First-principles data

r²SCAN gives Nb3Rh2Ir3 (space group Immm) a net moment of 0.00 μB per atom.
r²SCAN+rVV10 gives CeTe2 (space group P4/nmm) a net moment of 0.00 μB per atom.
r²SCAN gives Sc2Mg (space group C2/m) a net moment of 0.00 μB per atom.
r²SCAN predicts that Sr2AuNpS5 (space group Cmc21) has a net moment of 0.00 μB per atom.